Computed values

η-Ta2N3, dilute-limit He incorporation by r2SCAN → ΔH_sol(He on N site) 2.03 eV, N-site substitutional solution enthalpy of He at solute saturation 2.03 eV, ΔV per He-for-N substitution 4.8 Å3